First-principles data

Crystal & Space group & Method & net spin moment [μB/atom] \\
\hline
ZnCo2MnO4 & I-42m & r²SCAN+U & 0.12 \\